1. Cr2Zn in I4/mmm, on the lattice of Cr2Al: DFT-LDA density of states within about 0.2 eV of the Fermi level 0.808 states/eV per atom, mean Fermi velocity 2.181 10⁵ m/s